Computed values

formula	space group	system	method	remark	result
wurtzite GaN	P63mc	F on N's site next to interstitial H, net spin 0 μB at charge +3 and 1 μB at charge +2	HISS	one charge is never the lowest (negative U); the pair isn't bound at some charges; such values missed their lab check	ΔE_rel at q = +3, initial geometry q = +2 1.37 eV
InGaZnO4 (indium gallium zinc oxide)	P2/m, monoclinic	(W(In) + Sn(In)) complex, cation-ordered, two In sites, one 6-fold O-coordinated at a mean 2.19 Å, the other 6-fold O-coordinated at a mean 2.19 Å, total moment 1 μB (charge +3) and 2 μB (charge +2), metastable at charge +2	HISS	the pair isn't bound at some charges; such values missed their lab check	ΔE_rel at q = +3, initial geometry q = +2 1.15 eV; Huang–Rhys factor for lattice relaxation after the charge-state change +2 → +3, evaluated in charge state +3 24; ħΩ (charge +3, +3/+2 configuration coordinate) 43 meV; ΔE_rel at q = +2, initial geometry q = +3 1.15 eV; Huang–Rhys factor for lattice relaxation after the charge-state change +3 → +2, evaluated in charge state +2 25; ħΩ (charge +2, +3/+2 configuration coordinate) 42 meV
rhombohedral LaAlO3	R-3c	Sb on Al's site, net spin 0 μB at charge +2 and 1 μB at charge +1	HISS	one charge is never the lowest (negative U); such values missed their lab check	ΔE_rel at q = +2, initial geometry q = +1 1.81 eV; Huang–Rhys factor for lattice relaxation after the charge-state change +1 → +2, evaluated in charge state +2 25; ħΩ (charge +2, +2/+1 configuration coordinate) 72 meV; ħΩ (charge +1, +2/+1 configuration coordinate) 68 meV; FWHM at 0 K of the luminescence from hole capture by a centre of charge +1 0.81 eV
cubic diindium trioxide	-	point defect Os(In), In site surrounded by 6 O atoms averaging 2.18 Å away, m_tot(q = +3) = 2 μB, m_tot(q = +2) = 3 μB, q = +3 not in its ground-state configuration	r2SCAN	one charge would lose its carrier to a band; from an extrapolated curve; such values missed their lab check	ΔE_rel at q = +3, initial geometry q = +2 0.58 eV; Huang–Rhys factor for lattice relaxation after the charge-state change +2 → +3, evaluated in charge state +3 13
diamond cubic Si	Fd-3m	C on Si's site next to Te on Si's site, net spin 1 μB at charge +1 and 0 μB at charge 0	r2SCAN	such values missed their lab check	ΔE_rel at q = +1, initial geometry q = 0 0.09 eV; Huang–Rhys factor for lattice relaxation after the charge-state change 0 → +1, evaluated in charge state +1 2.7; ħΩ (charge +1, +1/0 configuration coordinate) 34 meV; ΔE_rel at q = 0, initial geometry q = +1 0.09 eV; Huang–Rhys factor for lattice relaxation after the charge-state change +1 → 0, evaluated in charge state 0 2.6; ħΩ (charge 0, +1/0 configuration coordinate) 36 meV
rutile TiO2	P42/mnm	Hg on Ti's site, net spin 1 μB at charge -1 and 0 μB at charge -2	DD-r²SCAN	one charge is never the lowest (negative U); depends on the cell's size; such values missed their lab check	ΔE_rel at q = -1, initial geometry q = -2 0.82 eV; Huang–Rhys factor for lattice relaxation after the charge-state change -2 → -1, evaluated in charge state -1 21; ħΩ (charge -1, -1/-2 configuration coordinate) 30 meV; ΔE_rel at q = -2, initial geometry q = -1 0.90 eV; Huang–Rhys factor for lattice relaxation after the charge-state change -1 → -2, evaluated in charge state -2 24; ħΩ (charge -2, -1/-2 configuration coordinate) 30 meV
hexagonal lanthanum sesquioxide	P-3m1, trigonal	point defect Sb(La), total magnetic moment 1 μB for q = +1 and 0 μB for q = 0	HISS	one charge is never the lowest (negative U); such values missed their lab check	ΔE_rel at q = +1, initial geometry q = 0 1.26 eV; Huang–Rhys factor for lattice relaxation after the charge-state change 0 → +1, evaluated in charge state +1 32; ħΩ (charge +1, +1/0 configuration coordinate) 34 meV; ΔE_rel at q = 0, initial geometry q = +1 1.38 eV; Huang–Rhys factor for lattice relaxation after the charge-state change +1 → 0, evaluated in charge state 0 37; ħΩ (charge 0, +1/0 configuration coordinate) 33 meV
baddeleyite (zirconium(IV) oxide)	-	point defect As(Zr), total magnetic moment 0 μB for q = +1 and 1 μB for q = 0	HSE06	one charge is never the lowest (negative U); such values missed their lab check	ΔE_rel at q = +1, initial geometry q = 0 2.05 eV; ΔE_rel at q = 0, initial geometry q = +1 2.04 eV
4H-carborundum	P6_3mc, hexagonal	(V(Si) + Sc(Si)) complex, on a hexagonal Si lattice site and a quasi-cubic Si lattice site, respectively, total spin moment 3 μB in the -2 charge state and 2 μB in the -3 charge state	r2SCAN	the same atoms are lower as another defect; the spin is unsure; the pair isn't bound at some charges; such values missed their lab check	ΔE_rel at q = -2, initial geometry q = -3 0.34 eV; Huang–Rhys factor for lattice relaxation after the charge-state change -3 → -2, evaluated in charge state -2 8.4; ħΩ (charge -2, -2/-3 configuration coordinate) 32 meV; ΔE_rel at q = -3, initial geometry q = -2 0.38 eV; Huang–Rhys factor for lattice relaxation after the charge-state change -2 → -3, evaluated in charge state -3 9.4; ħΩ (charge -3, -2/-3 configuration coordinate) 34 meV
hafnon (hafnium(IV) silicate)	-	point defect La(Hf), total magnetic moment 2 μB for q = +1 and 1 μB for q = 0	HSE06	such values missed their lab check	ΔE_rel at q = +1, initial geometry q = 0 0.66 eV; Huang–Rhys factor for lattice relaxation after the charge-state change 0 → +1, evaluated in charge state +1 17; ħΩ (charge +1, +1/0 configuration coordinate) 26 meV; ħΩ (charge 0, +1/0 configuration coordinate) 30 meV
rutile germanium(IV) oxide	P4_2/mnm, tetragonal	point defect Pt(Ge), total magnetic moment 1 μB for q = +1 and 0 μB for q = 0	HSE06	such values missed their lab check	ΔE_rel at q = +1, initial geometry q = 0 0.68 eV; Huang–Rhys factor for lattice relaxation after the charge-state change 0 → +1, evaluated in charge state +1 8.9; ħΩ (charge +1, +1/0 configuration coordinate) 66 meV; ΔE_rel at q = 0, initial geometry q = +1 0.72 eV; Huang–Rhys factor for lattice relaxation after the charge-state change +1 → 0, evaluated in charge state 0 9.3; ħΩ (charge 0, +1/0 configuration coordinate) 70 meV
trigonal tellurium	P3_121, trigonal	point defect C(Te)	DD-RSH-CAM	an unsure finite-size correction; a charge may not be stable; unreliable, as a larger cell changes the relaxation energy greatly; this method missed its lab check on levels	structural relaxation energy after a defect of charge -2 captures a hole 0.14 eV
theta-aluminum(III) oxide	C2/m, monoclinic	point defect Hf(Al), Al site surrounded by 6 O atoms averaging 1.93 Å away, m_tot(q = +1) = 0 μB, m_tot(q = 0) = 1 μB	DD-r²SCAN	such values missed their lab check	ΔE_rel at q = +1, initial geometry q = 0 1.71 eV; Huang–Rhys factor for lattice relaxation after the charge-state change 0 → +1, evaluated in charge state +1 39; ħΩ (charge +1, +1/0 configuration coordinate) 38 meV; ΔE_rel at q = 0, initial geometry q = +1 1.36 eV; Huang–Rhys factor for lattice relaxation after the charge-state change +1 → 0, evaluated in charge state 0 31; ħΩ (charge 0, +1/0 configuration coordinate) 36 meV
beta-gallium sesquioxide	-	(H(i) + Fe(Ga)) complex, Ga site surrounded by 6 O atoms averaging 2.00 Å away, m_tot(q = +1) = 5 μB, m_tot(q = 0) = 4 μB, q = +1 not in its ground-state configuration	HISS	such values missed their lab check	ΔE_rel at q = +1, initial geometry q = 0 1.11 eV; Huang–Rhys factor for lattice relaxation after the charge-state change 0 → +1, evaluated in charge state +1 21; ħΩ (charge +1, +1/0 configuration coordinate) 47 meV; ΔE_rel at q = 0, initial geometry q = +1 1.08 eV; Huang–Rhys factor for lattice relaxation after the charge-state change +1 → 0, evaluated in charge state 0 22; ħΩ (charge 0, +1/0 configuration coordinate) 43 meV
GaAs (gallium monoarsenide)	-	(V(Ga) + Te(As)) complex, total magnetic moment 2 μB for q = 0 and 1 μB for q = -1	HSE06	from an extrapolated curve; such values missed their lab check	ΔE_rel at q = 0, initial geometry q = -1 0.13 eV; Huang–Rhys factor for lattice relaxation after the charge-state change -1 → 0, evaluated in charge state 0 12
β-trisilicon tetranitride	-	(O(N) + B(Si)) complex, N site surrounded by 3 Si atoms averaging 1.74 Å away, m_tot(q = -1) = 1 μB, m_tot(q = -2) = 0 μB, q = -2 not in its ground-state configuration	HSE06	one charge is never the lowest (negative U); the pair isn't bound at some charges; such values missed their lab check	ΔE_rel at q = -1, initial geometry q = -2 1.85 eV; Huang–Rhys factor for lattice relaxation after the charge-state change -2 → -1, evaluated in charge state -1 34; ħΩ (charge -1, -1/-2 configuration coordinate) 50 meV; ΔE_rel at q = -2, initial geometry q = -1 1.30 eV; Huang–Rhys factor for lattice relaxation after the charge-state change -1 → -2, evaluated in charge state -2 21; ħΩ (charge -2, -1/-2 configuration coordinate) 57 meV
2H-moly disulfide	P6_3/mmc, hexagonal	point defect Ti(Mo), total magnetic moment 0 μB for q = 0 and 1 μB for q = -1	HSE06	such values missed their lab check	ΔE_rel at q = 0, initial geometry q = -1 0.01 eV; Huang–Rhys factor for lattice relaxation after the charge-state change -1 → 0, evaluated in charge state 0 0.34; ħΩ (charge 0, 0/-1 configuration coordinate) 23 meV; ΔE_rel at q = -1, initial geometry q = 0 0.01 eV; Huang–Rhys factor for lattice relaxation after the charge-state change 0 → -1, evaluated in charge state -1 0.35; ħΩ (charge -1, 0/-1 configuration coordinate) 24 meV
monoclinic hafnium(IV) oxide	P2_1/c, monoclinic	(O(i) + H(i)) complex, total spin moment of 0 μB in the +1 charge state and 1 μB in the 0 charge state, with a metastable structure in the 0 charge state	DD-r²SCAN	a lower electronic state was found; one charge is never the lowest (negative U); from an extrapolated curve; such values missed their lab check	ΔE_rel at q = 0, initial geometry q = +1 4.04 eV; Huang–Rhys factor for lattice relaxation after the charge-state change +1 → 0, evaluated in charge state 0 120
AlN (aluminium nitride)	-	point defect Ag(Al), total magnetic moment 2 μB for q = 0 and 1 μB for q = -1	r2SCAN	such values missed their lab check	ΔE_rel at q = 0, initial geometry q = -1 0.46 eV; Huang–Rhys factor for lattice relaxation after the charge-state change -1 → 0, evaluated in charge state 0 7.7; ħΩ (charge 0, 0/-1 configuration coordinate) 44 meV; ΔE_rel at q = -1, initial geometry q = 0 0.49 eV; Huang–Rhys factor for lattice relaxation after the charge-state change 0 → -1, evaluated in charge state -1 8.0; ħΩ (charge -1, 0/-1 configuration coordinate) 47 meV
MgO (magnesium monoxide)	-	point defect N(O), total magnetic moment 1 μB for q = 0 and 0 μB for q = -1	r2SCAN	such values missed their lab check	ΔE_rel at q = 0, initial geometry q = -1 1.16 eV; Huang–Rhys factor for lattice relaxation after the charge-state change -1 → 0, evaluated in charge state 0 17; ħΩ (charge 0, 0/-1 configuration coordinate) 62 meV; ΔE_rel at q = -1, initial geometry q = 0 1.25 eV; Huang–Rhys factor for lattice relaxation after the charge-state change 0 → -1, evaluated in charge state -1 17; ħΩ (charge -1, 0/-1 configuration coordinate) 65 meV
cubic yttrium sesquioxide	-	point defect O(i), total magnetic moment 1 μB for q = -1 and 0 μB for q = -2	HISS	one charge is never the lowest (negative U); such values missed their lab check	ΔE_rel at q = -1, initial geometry q = -2 1.52 eV; Huang–Rhys factor for lattice relaxation after the charge-state change -2 → -1, evaluated in charge state -1 42; ħΩ (charge -1, -1/-2 configuration coordinate) 32 meV; ΔE_rel at q = -2, initial geometry q = -1 1.75 eV; Huang–Rhys factor for lattice relaxation after the charge-state change -1 → -2, evaluated in charge state -2 45; ħΩ (charge -2, -1/-2 configuration coordinate) 35 meV
alpha-quartz silicon(IV) oxide	P3_221, trigonal	(Sn(Si) + Al(Si)) complex, total magnetic moment 0 μB for q = -1 and 1 μB for q = -2	r2SCAN	the same atoms are lower as another defect; the pair isn't bound at some charges; from an extrapolated curve; such values missed their lab check	ΔE_rel at q = -2, initial geometry q = -1 1.93 eV; Huang–Rhys factor for lattice relaxation after the charge-state change -1 → -2, evaluated in charge state -2 65
CaF2	Fm-3m	O on F's site, net spin 0 μB at charge +1 and 1 μB at charge 0	HISS	a lower electronic state was found; such values missed their lab check	ΔE_rel at q = +1, initial geometry q = 0 3.74 eV; ΔE_rel at q = 0, initial geometry q = +1 6.23 eV
zinc-blende ZnS	F-43m	Sc on Zn's site, net spin 0 μB at charge +1 and 1 μB at charge 0	r2SCAN	such values missed their lab check	ΔE_rel at q = +1, initial geometry q = 0 0.29 eV; Huang–Rhys factor for lattice relaxation after the charge-state change 0 → +1, evaluated in charge state +1 9.7; ħΩ (charge +1, +1/0 configuration coordinate) 27 meV; ΔE_rel at q = 0, initial geometry q = +1 0.23 eV; Huang–Rhys factor for lattice relaxation after the charge-state change +1 → 0, evaluated in charge state 0 7.9; ħΩ (charge 0, +1/0 configuration coordinate) 26 meV
2H-WS2	P63/mmc	vacancy of W, net spin 1 μB at charge -1 and 2 μB at charge -2	DD-r²SCAN	the spin is unsure; an unsure charge correction; such values missed their lab check	ΔE_rel at q = -1, initial geometry q = -2 0.06 eV; Huang–Rhys factor for lattice relaxation after the charge-state change -2 → -1, evaluated in charge state -1 3.1; ħΩ (charge -1, -1/-2 configuration coordinate) 19 meV; ΔE_rel at q = -2, initial geometry q = -1 0.05 eV; Huang–Rhys factor for lattice relaxation after the charge-state change -1 → -2, evaluated in charge state -2 2.9; ħΩ (charge -2, -1/-2 configuration coordinate) 18 meV
ordered Hf0.5Zr0.5O2	Pc, monoclinic	point defect N(i), total spin moment of 1 μB in the +4 charge state and 0 μB in the +3 charge state, with a metastable structure in the +3 charge state	DD-r²SCAN	one charge is never the lowest (negative U); an unsure charge correction; from an extrapolated curve; such values missed their lab check	ΔE_rel at q = +4, initial geometry q = +3 1.70 eV; Huang–Rhys factor for lattice relaxation after the charge-state change +3 → +4, evaluated in charge state +4 44
c-boron nitride	-	point defect B(N), total magnetic moment 1 μB for q = -1 and 0 μB for q = -2	HSE06	such values missed their lab check	ΔE_rel at q = -1, initial geometry q = -2 0.75 eV; Huang–Rhys factor for lattice relaxation after the charge-state change -2 → -1, evaluated in charge state -1 6.0; ħΩ (charge -1, -1/-2 configuration coordinate) 117 meV; ΔE_rel at q = -2, initial geometry q = -1 0.78 eV; Huang–Rhys factor for lattice relaxation after the charge-state change -1 → -2, evaluated in charge state -2 5.9; ħΩ (charge -2, -1/-2 configuration coordinate) 127 meV
zinc-blende Ge0.5Si0.5	F-43m, cubic	point defect Cr(Si)	HSE06	unreliable, as a larger cell changes the relaxation energy greatly; this method missed its lab check on levels	structural relaxation energy after a defect of charge -1 captures a hole 0.15 eV
ZnO (zinc monoxide)	-	point defect Cu(Zn), total magnetic moment 2 μB for q = +1 and 1 μB for q = 0	r2SCAN	from an extrapolated curve; such values missed their lab check	ΔE_rel at q = +1, initial geometry q = 0 0.36 eV; Huang–Rhys factor for lattice relaxation after the charge-state change 0 → +1, evaluated in charge state +1 8.8